First-principles data

Formula; Space group; System; Theory; Remark; Result
an extra Ag atom in amorphous Ru70Ta30; -; relaxed from the largest voids, mean over sites; DFT (r2SCAN); "this method missed its lab check; a learned potential made the glass; single hops understate the barrier to diffusion"; barrier of the easiest single hop 1.78 eV
β-Si3N4; P63/m; C on Si's site, in its lowest form at each charge; hybrid DFT (HSE06); not checked against measurements; "relaxation volume (charge +1, Fermi level at the valence band top) -4.8 Å³; relaxation volume (charge +1, Fermi level at the conduction band bottom) -2.6 Å³"
α-cristobalite SiO2(101) with 4.9 single silanols per nm²; -; etch step (*O)3Si(CH3) + HF(g) + H2O(g) → (*O)2SiF(CH3) + *OH + H2O(g) (HF breaking the Si-O back bond, with H2O as the proton's relay), 1.63 nm² cell; HSE06-D3(BJ)//r2SCAN+rVV10; not checked against measurements; "co-adsorption energy of both molecules before reaction (negative if bound) -1.33 eV; reaction energy (from the separated reactants to the separated products) 0.66 eV; reaction energy (from the separated reactants to the separated products, at the best site found) -0.34 eV; reaction energy (from the separated reactants to the adsorbed products, before desorption) 0.29 eV"
aqueous equilibrium [CeF5(H2O)2]⁻ + F⁻ ⇌ [CeF6]²⁻ + 2 H2O; -; -; ωB97M-V/C-PCM//B3LYP-D4 with no outer waters; the same calculation in ωB97M-V/SMD missed its lab check; log10 of the binding constant at 25 °C 15.3
H-free a-SiO_xC_y with 9 at.% C (cell composition Si42C10O64); -; one N2 molecule, at rest in the deepest energy well of a single cell, centered 3.27 Å from the closest atom of the undisturbed matrix, with a closest contact of 3.07 Å between N and O; r2SCAN+rVV10; "the glass is a bond-switching model; for the intact gas, which may also react with the glass"; "Bader charge of the molecule -0.01 e; bond length in the molecule 1.112 Å; largest displacement of an atom of the glass 0.02 Å; strain energy of the glass 0.00 eV"
amorphous InGaZnO4 of low density (5.24 g/cm³); -; "O atom (bonded to 1 In, 1 Ga and 1 Zn; 2.92 Å from the defect) at interstitial H (charge +1; as a hydroxyl; nearest metals In at 2.6 Å, In at 2.7 Å, Ga at 3.0 Å, Ga at 3.1 Å and Zn at 3.1 Å)"; HSE06 on r2SCAN geometries; "such values missed their lab check; a learned potential made the glass"; quadrupole coupling C_Q of ¹⁷O 6.53 MHz
hydroxylated monoclinic ZrO2(-111), with 4.5 bridging OH per nm², carrying the product of O-H* + RuCp2 → O-Ru(C5H5)* + CpH; -; reaction Ru(C5H5)* + H2 → RuH* + CpH, 1.33 nm² cell, gas at 10 Pa; transition-state theory on rev-vdW-DF2//r2SCAN+rVV10; "not checked against measurements; a lower path may exist; the precursor's own reaction is doubtful; with estimated vibrations"; log10 of the rate constant of the reaction from the adsorbed state in s⁻¹ (250 °C) -9.3
ruthenium metal (Ru); P63/mmc; (0001) cleavage through a layer of interstitial H, 3.95 H atoms/nm² (1 per 4 primitive surface cells), charge-neutral supercell, cleaved between atomic layers 2.13 Å apart; PBEsol on rescaled r2SCAN geometries; not checked against measurements; "change in the rigid work of separation per H atom (from the pure crystal's) -1.01 eV; peak traction (in rigid separation, estimated at r2SCAN's peak opening) 39.1 GPa; relative change in the peak traction (from the pure crystal's, estimated at r2SCAN's peak opening) -7.2 %"
amorphous In-Ga oxide (In:Ga = 2:1); -; "O atom (bonded to 1 In and 2 Ga; 2.64 Å from the defect) at an O vacancy holding two H (charge 0; as two H on metals; the missing O was bonded to 3 In and 1 Ga; nearest metals Ga at 1.9 Å, In at 2.2 Å, In at 2.3 Å, In at 2.5 Å and In at 3.4 Å)"; LAK on r2SCAN geometries; "such values missed their lab check; a learned potential made the glass"; quadrupole coupling C_Q of ¹⁷O 6.07 MHz
amorphous In-Ga-Zn oxide (In:Ga:Zn = 2:2:1); -; "In atom (bonded to 6 O; to 5 O without the defect; 3.30 Å from the defect) at interstitial H (charge -1; as H on metal; nearest metals Zn at 1.9 Å, In at 1.9 Å, In at 2.1 Å, In at 3.2 Å and In at 3.3 Å)"; HSE06 on r2SCAN geometries; "such values missed their lab check, which had only other elements; a learned potential made the glass; usually not the lowest form at this charge"; quadrupole coupling C_Q of ¹¹⁵In -170 MHz
zirconium trialuminide (Al3Zr); I4/mmm; random distribution of zirconium vacancies, D0₂₃-type, 2.9 in every 100 lattice sites, corresponding to 12% of the zirconium sites; DFT (PBEsol); -; "root-mean-square displacement of the atoms from their lattice sites 0.06 Å; largest principal strain against the perfect crystal at equal volume (in any cell, uncertain by up to 2 points) 0.4 %"
vacancy-compensated La-doped ZrO2 (monoclinic, P21/c) with 12.5% La on cation sites and 3.12% vacancies on O sites; -; in-plane cell vectors of the polar phase's (001) plane scaled by 0% biaxial strain, own orientation of lowest energy, one special quasi-random Zr28La4O62 cell; HSE06 on r2SCAN+rVV10 geometries; not checked against measurements; theoretical band gap (counting any defect levels) 5.1 eV
the gas-phase reaction NiBr2 → NiBr + Br; -; -; PBE0-D3(BJ); -; "bond dissociation enthalpy at 298 K 311.7 kJ/mol; reaction entropy at 298 K and 1 bar 124 J/(mol K)"
the reaction SiCl* → Cl* + Si* on Ni(111); -; -; rev-vdW-DF2; not checked against measurements; reaction energy (each species adsorbed separately) 0.02 eV
fluorinated α-Al2O3 (0001) surface with an F coverage of 15.3 nm⁻²; -; reaction Al* + 3 F* + CF3COOH(g) → Al vacancy + AlF2(CF3COO)(g) + HF(g) at a top Al atom (originally bonded to 3 O and 3 F), surface area of 1.37 nm² per cell; ωB97M-V//r2SCAN+rVV10; r2SCAN+rVV10 missed its lab check on which materials etch; overall reaction energy per atom removed 4.46 eV
metathesis reaction AlF3 + AlH3 → AlHF2 + AlH2F in the gas phase; -; -; ωB97M-V//ωB97X-D3(BJ); not checked against measurements; "reaction enthalpy at 298 K -25.0 kJ/mol; Gibbs energy of reaction at 100 °C and 1 bar -32.8 kJ/mol; Gibbs energy of reaction at 200 °C and 1 bar -34.8 kJ/mol; Gibbs energy of reaction at 300 °C and 1 bar -36.9 kJ/mol; Gibbs energy of reaction at 400 °C and 1 bar -38.9 kJ/mol"